- the CsCl-type RuAl(110) / L12 Al3Sc(111) junction, listed from the bottom up, matched at 12:5 surface cells, strained by up to 1.6%, each crystal's close-packed rows turned from the last one's by 19°: LAK + Landauer transport (remark: the same calculation in r2SCAN missed its lab check on sharp joins of pure metals; an idealized interface) RA 2.05 fΩ m², average electron backscattering probability at the interface for incidence from the lower RuAl 77.9 %, mean reflection probability, electrons incident from upper Al3Sc 44.7 %, area-normalized Landauer conductance 0.2988 ×10¹⁵ S/m²
- Si–O bond cleavage in Si(OSiH3)2(OH)-OSiH3 (a cluster model of SiO2) by H2F3⁻ in aqueous solution, with 3 extra explicit water molecules and 1 M etchant, via an associative route: LC-ωPBE-D3(BJ)/SMD//B3LYP-D4 (remark: this method missed its lab check) G(product complex) − G(separated reactants) at 25 °C 29.6 kJ/mol
- the gas-phase ion-pair formation e⁻ + In(Me-amd) → In⁺ + Me-amd⁻ + e⁻, Me-amd: N,N'-dimethylacetamidinato: PBE0-D3(BJ)//ωB97X-D3(BJ) (remark: not checked against measurements) 0 K thermochemical limit for the reaction 7.38 eV
- Ge–Si bond-breaking step in the wet etching of SiGe (modeled by the Ge(SiH3)(OH)2-SiH3 cluster) by aqueous HO2⁻ with retention of the etchant's O–O bond, with 3 extra explicit water molecules and 1 M etchant, via an associative route: LC-ωPBE-D3(BJ)/SMD//B3LYP-D4 (remark: this method missed its lab check; the change with temperature is unreliable; ωB97M-V's barriers for Ge and SiGe are far above those from measured etch rates) lg(k/s⁻¹) per bond from Eyring theory at 80 °C and c(etchant) = 1 mol/L -3.5
- amorphous InGaZnO4, O atom (bonded to 2 In, 1 Ga and 1 Zn; 3.26 Å from the defect) at interstitial H (charge -1; as a hydroxyl; nearest metals Zn at 2.2 Å, Ga at 2.2 Å, Ga at 2.6 Å, Zn at 2.8 Å and In at 3.1 Å): HSE06 on r2SCAN geometries (remark: such values missed their lab check; a learned potential made the glass; metals trap two of the electrons, and in HSE06 such forms are almost never as stable as charge +1; includes a lasting rearrangement of the glass) ¹⁷O QCC (C_Q) -3.43 MHz
- Co at the Σ27 (115)[1-10] symmetric tilt grain boundary in fcc Cu, areal solute density 1.0 atoms/nm²: PBEsol (remark: the same calculation in r2SCAN missed its lab check; may depend on the cell's size; the solute's site lies off the boundary plane) solute segregation energy from its most stable site in bulk Cu to the most favourable segregation site (negative for exothermic segregation) 0.10 eV
- the aqueous cleavage of the Si-Si bond of SiH(OH)2-SiH3 (a cluster model of silicon) by HF, 3 further explicit waters, etchant at 1 mol/L, associative path: ωB97M-V/C-PCM//B3LYP-D4 (remark: this method missed its lab check) G(reactant complex) − G(separated reactants) at 25 °C 21.6 kJ/mol, Gibbs free energy of the first transition state (Si-F bond formation and H transfer) relative to the separated reactants at 25 °C 57.9 kJ/mol, Gibbs free energy change for forming the intermediate adduct from the separated reactants at 25 °C 52.8 kJ/mol, Gibbs free energy of TS2 (Si–Si cleavage with 3 H transfers) relative to the separated reactants at 25 °C 75.6 kJ/mol, G(product complex) − G(separated reactants) at 25 °C -117.9 kJ/mol
- hydroxylated m-HfO2(-111) with terminal and bridging OH coverages of 2.3 and 2.3 nm⁻², Hf atom (in HHfI2O; bonded to O and 2 I, and to 3 O of the surface) of the adsorbed product of the step O-HfI3* + H2O → O-HfI2(OH)* + HI (earlier: HfI4 binds at O-H and loses I as HI), 0.76 nm⁻² coverage: PBEsol ΔSCF on r2SCAN+rVV10 geometries (remark: its lab check passed, but had no case like this; the product may have lower forms; less sure for a transition metal in a compound) Hf 4f7/2 core-level shift with respect to the substrate line 0.51 eV
- EI fragmentation GaBr3(C2H4) + e⁻ → [C2H4]⁺ + GaBr3 + 2e⁻ (gas phase): CCSD(T)//ωB97X-D3(BJ) (remark: not checked against measurements) 0 K thermochemical limit for the reaction 10.84 eV
- the gas-phase dissociative ionization e⁻ + Ta(NEt2)3 → Ta(NEt2)2 + NEt2⁺ (rearranged) + 2 e⁻: B2GP-PLYP-D3(BJ)//ωB97X-D3(BJ) (remark: not checked against measurements) 0 K thermochemical limit for the reaction 8.85 eV
- atomic Mo adsorbed on Si-terminated Mo3Si(110): rev-vdW-DF2 nearest-neighbour distance from adsorbate Mo to surface Mo 2.37 Å, d(Mo_ads–Si_surf), shortest 2.54 Å
- ZrO2 (space group P42/nmc), interstitial K: r2SCAN with HSE06 band edges (remark: a lower state may be missing; the carriers may be the host's own; the host's gap may be too narrow; the carriers probably lie mostly on the host's atoms) charge-state transition level (+/0) referenced to the VBM 4.86 eV, donor ionization energy (+/0) 0.85 eV
- amorphous oxide with a metal composition of In:Ga:Zn = 1:1:4, Ga atom (neighbours O at 1.87, 1.92, 1.94, 1.95 and 2.02 Å; nearest metal Zn at 2.99 Å; 2.47 Å from the defect) at interstitial H (charge +1; as a hydroxyl; nearest metals Ga at 2.5 Å, Zn at 2.5 Å, Zn at 2.6 Å, Zn at 2.7 Å and In at 2.8 Å): r2SCAN (remark: such values missed their lab check; a learned potential made the glass; the sign means little, as η is near 1) gallium-71 quadrupolar coupling C_Q 22.7 MHz, η (EFG) 0.97
- amorphous Si3N4 with 4.3 NH2 and 4.3 NH per 100 Å² of surface, reaction [C5H7O2]* + Mo(MeCp)(CO)2(NO) → [C5H7O2]Mo(MeCp)(CO)(NO)* + CO (Mo(MeCp)(CO)2(NO) = dicarbonyl(methylcyclopentadienyl)(nitrosyl)molybdenum) at a full inhibitor layer of acetylacetone (enol) (bound by Hacac + NH2* → C5H7O2* + NH3; 3.4 per nm²), in-plane cell area 1.16 nm²: r2SCAN+rVV10 (remark: not checked against measurements; from a constrained structure, not a true saddle; its edge-sharing tetrahedra may be unusually reactive; one patch of a glass that a learned potential made; the slab has a lower form) transition-state energy relative to the separated reactants 1.04 eV, transition-state energy relative to the adsorbed state 1.68 eV
- reaction C2H2* → 2 CH* on Mo/Si-terminated tetragonal MoSi2(110): r2SCAN+rVV10//rev-vdW-DF2 (remark: the same calculation in rev-vdW-DF2 missed its lab check) ETS − EIS, with the adsorbed reactant as initial state 1.69 eV, TS energy vs. gas-phase reactant -1.65 eV
- AlMe2Cl adsorbed on Si(111), with one CH3 on each top Si atom, not dissociated, surface concentration 0.87E14 cm-2: rev-vdW-DF2//r2SCAN+rVV10 (remark: not checked against measurements) adsorption energy relative to ½ [AlMe2Cl]2 0.23 eV
- clean (110) facet of W, reaction Ru(tmm)(CO)3 → Ru(tmm)(CO)2* + CO* (Ru(tmm)(CO)3 = tricarbonyl(trimethylenemethane)ruthenium) at a full inhibitor layer of butanethiol (bound by BuSH → C4H9* + S* + ½ H2; 2.7 per nm²), less one molecule per cell,, in-plane cell area 1.48 nm²: rev-vdW-DF2//r2SCAN+rVV10 (remark: not checked against measurements; an unconfirmed saddle; the inhibitors move aside, over an unknown barrier) transition-state energy relative to the separated reactants -2.56 eV, transition-state energy relative to the adsorbed state 0.95 eV, shift of the transition-state energy by the inhibitor, inhibited less uninhibited surface, each at its best site 2.36 eV
- Al3Sc (space group Pm-3m), randomly placed Al vacancies, 12.0 per 100 lattice sites, or 16% of the Al sites, atoms at rest, averaged over directions: r2SCAN + Kubo-Greenwood on PBEsol geometries (remark: not checked against measurements) ρ0 116 μΩ cm, residual electrical resistivity normalized by defect concentration 9.7 μΩ cm per % of sites
- the reaction Ta((CH3)3CN)(N(CH3)2)3* → Ta((CH3)3CN)(N(CH3)2)2* + N(CH3)2* on N-terminated ε-TaN(10-11): optB88-vdW//rev-vdW-DF2 (remark: this method puts whole depositions too far uphill) ΔE_rxn (species adsorbed separately) -1.94 eV
- a random wurtzite Al0.917B0.083N alloy: r2SCAN a0 3.063 Å, lattice constant c 4.917 Å, mean Al-N bond distance 1.886 Å, mean B-N bond distance 1.667 Å
- a single Mo adatom on Os(0001): r2SCAN+rVV10 nearest Os neighbor distance in the transition-state geometry of the most favorable hop 2.33 Å, height h at the TS of the most favorable hop, above the top atom of the clean surface 1.82 Å, Bader charge at the saddle point for the most favorable hop 0.55 e, magnitude of the Hirshfeld atomic spin population N↑ − N↓ of the adatom at the easiest hop's saddle point 0.00 μB
- gaseous GaMe(NH2)2, name: diamido(methyl)gallium: CCSD(T)//ωB97X-D3(BJ) (remark: not checked against measurements) adiabatic ionization energy 8.73 eV
- dehydrated a-SiO2 (strained, exposed Si sites, 1.4 free OH nm⁻²), Ru atom (bonded to H and 10 C) of intact adsorbed (2,4-dimethylpentadienyl)(ethylcyclopentadienyl)ruthenium, 0.69 nm⁻² coverage: HSE06 ΔSCF on r2SCAN+rVV10 geometries (remark: its lab check passed, but had no case like this; one small patch, and a learned potential made the glass; the surface is metastable, as it has a lower form; its calibration, in a metal, may not carry over; less sure for a transition metal in a compound) Ru 3d5/2 core-level binding energy (CLBE, from the surface's pre-adsorption vacuum level, aligned to one measured peak) 287.66 eV
- Mo(110) with one threefold-site O atom per two top-layer Mo atoms (2×1 periodicity), C atom (in C3H9Si; bonded to 3 H and Si; one of 3 alike) of reacted SiHMe3 (split into C3H9Si (on O) and H (on Mo)), 0.89 nm⁻² coverage: RPBE ΔSCF on r2SCAN+rVV10 geometries (remark: its lab check passed, but had no case like this; other products may be lower) C 1s core-electron binding energy (CEBE) from EF on a scale anchored to one measured line 284.21 eV
- NiSi (space group Pnma), MnP-type structure, axes b < a < c, in tension along [010], other stresses relaxed: r2SCAN volumetric strain at a tensile strain of 1% 0.1 %, volumetric strain at a tensile strain of 2.5% 0.3 %, volumetric strain at a tensile strain of 5% 0.6 %, volumetric strain at a tensile strain of 7.5% 1.1 %, volumetric strain at a tensile strain of 8.8% 1.2 %, volumetric strain at a tensile strain of 10% 1.0 %
- aqueous conversion of [As(H2PO4)(OH)2] (trigonal pyramidal, singlet, ligand bound by 1 phosphoryl O, protonated at phosphoryl O ×2) to [As(H2PO4)(OH)2(H2O)] (seesaw, singlet, ligand bound by 1 phosphoryl O, protonated at phosphoryl O ×2), balanced by liquid water; ligand, in any protonation state: phosphate: r2SCAN-D4/SMD//B3LYP-D4 with no outer waters (remark: not checked against measurements) standard Gibbs energy difference (products − reactants) at 25 °C 13.4 kJ/mol
- SiH4(ads) on clean Rh(111), coverage 1.01 per nm², reacted: split into SiH (on Rh) and 3 × H (on Rh), 3 Si-H bonds opened: rev-vdW-DF2 (remark: the same calculation in r2SCAN+rVV10 missed its lab check) reactive adsorption energy relative to the gas-phase molecule (negative = exothermic) -3.46 eV
- perovskite CaTiO3 with 1 Ca for Ti and 1 O vacancy in 8 formula units, lowest arrangement found, stress-free, space group P1, pseudocubic axes a ≤ b ≤ c: LDA (remark: not checked against measurements; includes local shifts around the defects) polar displacement parallel to a averaged over titanium sites 0.060 Å, average polar displacement of Ti along b 0.001 Å, average c-axis polar displacement of titanium atoms 0.031 Å
- gaseous TiF(NH2), name: amidofluorotitanium: ωB97X-D3(BJ) titanium–fluorine distance 1.817 Å, titanium–nitrogen distance 1.918 Å, θ_F-Ti-N 136 degrees
- gas-phase dissociative electron attachment e⁻ + BH(NMe3) → B(NMe3) + H⁻: CCSD(T)//ωB97X-D3(BJ) (remark: not checked against measurements; a ground state's spin is unsure) 0 K thermochemical limit for the reaction 2.92 eV
- NbHCp2 adsorbed on Si-terminated NbSi2(10-12): rev-vdW-DF2 d(Nb_ads–Si_surf), shortest 2.60 Å, nearest-neighbour distance from adsorbate Nb to surface Nb 3.41 Å, d(H_ads–Nb_surf), shortest 2.08 Å, d_max(Nb-C) within the adsorbate 2.43 Å, max. C-C bond length (adsorbate) 1.43 Å, Nb–H bond length in the adsorbate 1.88 Å
- amorphous W64B20N16 with one added Mo atom, largest interstitial voids as initial sites, relaxed, arithmetic mean over sites: RPBE on r2SCAN geometries (remark: not checked against measurements; a learned potential made the glass) dissolution energy relative to bulk Mo 0.57 eV